First-principles data

Task: estimate the HSE06 (partly with r²SCAN force constants) + T-matrix and Boltzmann transport result for lithium incorporated on the silicon sublattice in 3C-SiC (neutral, 3 unpaired electrons, 1e20 defects/cm³) (remark: the same calculation in r2SCAN missed its lab check; leaves out scattering by the defect's spin or reorientation; the change in the bonds probably reaches beyond the atoms calculated; from a small supercell, whose images affect the defect strongly).
Answer: mode-averaged phonon-defect scattering rate at 2 THz with only the interatomic force constants (IFCs) perturbed 0.48 ns⁻¹, mode-averaged phonon-defect scattering rate at 3 THz with only the interatomic force constants (IFCs) perturbed 3.2 ns⁻¹, mode-averaged phonon-defect scattering rate at 4 THz with only the interatomic force constants (IFCs) perturbed 31 ns⁻¹, mode-averaged phonon-defect scattering rate at 6 THz with only the interatomic force constants (IFCs) perturbed 71 ns⁻¹, mode-averaged phonon-defect scattering rate at 8 THz with only the interatomic force constants (IFCs) perturbed 130 ns⁻¹ and mode-averaged phonon-defect scattering rate at 12 THz with only the interatomic force constants (IFCs) perturbed 130 ns⁻¹